Computed values

Crystal	System	Functional	Remark	Energy of the saddle point relative to the starting site, without zero-point energy [eV]
outward diffusion of N at the Ni/Si-terminated NiSi(010) surface	axes b < a < c, the most weakly bound atom of an adsorbed layer of 10.4 N atoms/nm² (6 per cell), with the others left on the surface, from its most stable site 2.15 to 4.3 Å deep to that up to 2.15 Å deep	rev-vdW-DF2	not checked against measurements; a whole plane shifted sideways, so it may depend on the slab's size; not the effective barrier, as the route passes a lower minimum that would trap the atom	0.86
outward diffusion of Cl at the Si-terminated tetragonal MoSi2(112) surface	1.2 Cl atoms/nm², from its most stable site 2.15 to 4.3 Å deep to that up to 2.15 Å deep	r2SCAN+rVV10 on rescaled rev-vdW-DF2 geometries	not checked against measurements; metastable, as a structure with a displaced host atom lies over 1 eV lower; the saddle leads to a state with a displaced host atom; not the effective barrier, as the route passes a lower minimum that would trap the atom	0.33
C diffusion into the Ru(10-11) surface	1.5 C nm⁻², initial state: lowest-energy site ≤ 2.15 Å deep, final state: lowest-energy site 2.15–4.3 Å deep	r2SCAN+rVV10 on rescaled rev-vdW-DF2 geometries	not checked against measurements; not the effective barrier, as the route passes a lower minimum that would trap the atom	2.12
S in-diffusion at the Si-terminated (011) surface of MnP-type RhSi	cell axes with b < a < c, 1.3 S/nm², from the most stable site within the top 2.15 Å to the most stable site 2.15–4.3 Å below the surface	RPBE on rescaled rev-vdW-DF2 geometries	not checked against measurements; metastable, as a structure with a displaced host atom lies over 1 eV lower; a whole plane shifted sideways, so it may depend on the slab's size; a lower route may have been missed; the saddle leads to a state with a displaced host atom; not the effective barrier, as the route passes a lower minimum that would trap the atom	1.65
diffusion of H toward the bulk at the Al-terminated θ-CuAl2(001) surface	weakest-bound of 7 H adatoms per supercell (9.6 atoms/nm²), from its preferred subsurface site in the top 2.15 Å to its preferred site 2.15 to 5 Å below the surface, others still adsorbed	BEEF-vdW on rescaled rev-vdW-DF2 geometries	not checked against measurements; a lower minimum on the outer side makes the barrier from there higher; the saddle leads to a state with another adatom moved; not the effective barrier, as the route passes a lower minimum that would trap the atom	0.47
inward hopping of O atoms at the stepped (211) facet of Rh	weakest-bound of 7 O adatoms per supercell (9.9 atoms/nm²), from its preferred subsurface site in the top 2.15 Å to its preferred site 2.15 to 4.3 Å below the surface, others still adsorbed	RPBE on rescaled rev-vdW-DF2 geometries	not checked against measurements; metastable, as a structure with another adatom moved lies lower; a whole plane shifted sideways, so it may depend on the slab's size; a lower route may have been missed; not the effective barrier, as the route passes a lower minimum that would trap the atom	2.16
O diffusing outward at the Ru/Si-terminated (110) surface of RuSi in the CsCl structure	O coverage 9.6 atoms/nm² (7 per cell), most weakly bound atom moving from its most stable subsurface site (depth ≤ 2.15 Å) to its most stable surface site, the rest staying adsorbed	rev-vdW-DF2	not checked against measurements; the layer reconstructs the surface, and other reconstructions may be lower; a whole plane shifted sideways, so it may depend on the slab's size; metastable, as a structure with another adatom moved lies lower; the saddle leads to a state with another adatom moved; not the effective barrier, as the route passes a lower minimum that would trap the atom	0.41
inward diffusion of N at the Si-terminated tetragonal WSi2(112) surface	1.2 N atoms/nm², from its most stable site up to 2.15 Å deep to that 2.15 to 4.3 Å deep	rev-vdW-DF2	not checked against measurements; not the effective barrier, as the route passes a lower minimum that would trap the atom	1.24
outward diffusion of S at the Si/Ti-terminated C54-TiSi2(131) surface	axes a < b < c, 1.4 S atoms/nm², from its most stable site 2.15 to 4.3 Å deep to that on the surface	RPBE on rescaled rev-vdW-DF2 geometries	not checked against measurements; a host atom moved far off its site; metastable, as a structure with a displaced host atom lies over 1 eV lower; a lower minimum on the inner side makes the barrier from there higher; the saddle leads to a state with a displaced host atom; not the effective barrier, as the route passes a lower minimum that would trap the atom	0.28
P out-diffusion at Al-terminated Al3Ta(110)	1.4 phosphorus atoms per square nanometre, from its most stable site 2.15 to 5 Å down to its most stable site on the surface	rev-vdW-DF2	not checked against measurements; metastable, as a structure with a displaced host atom lies over 1 eV lower; the saddle leads to a state with a displaced host atom; not the effective barrier, as the route passes a lower minimum that would trap the atom	0.27
outward migration of hydrogen at Ir(111)	H coverage 10.3 nm⁻² (6 per cell), least strongly bound atom, lowest-energy site at depth 2.15–4.3 Å → lowest-energy subsurface site at depth ≤ 2.15 Å, others stay on the surface	BEEF-vdW on rescaled rev-vdW-DF2 geometries	not checked against measurements; not the effective barrier, as the route passes a lower minimum that would trap the atom	0.27
F diffusion into the W(110) surface	weakest-bound of 6 F adatoms per supercell (10.5 atoms/nm²), from its preferred subsurface site in the top 2.15 Å to its preferred site 2.15 to 4.3 Å below the surface, others still adsorbed	rev-vdW-DF2	not checked against measurements; the saddle leads to a state with another adatom moved; not the effective barrier, as the route passes a lower minimum that would trap the atom	1.78
H diffusion from a deeper to a shallower site at Co/Si-terminated CoSi(100)	hydrogen at 1.3 atoms per nm², moving from its lowest energy minimum at depths of 2.15 to 4.3 Å to its lowest at depths up to 2.15 Å	BEEF-vdW on rescaled rev-vdW-DF2 geometries	not checked against measurements; not the effective barrier, as the route passes a lower minimum that would trap the atom	0.35
P out-diffusion at Si-terminated Mo3Si(110)	1.5 P atoms/nm², from the most stable subsurface site within 2.15 Å of the surface to the most stable surface site	rev-vdW-DF2	not checked against measurements; a host atom moved far off its site; metastable, as a structure with a displaced host atom lies lower; the saddle leads to a state with a displaced host atom; not the effective barrier, as the route passes a lower minimum that would trap the atom	0.08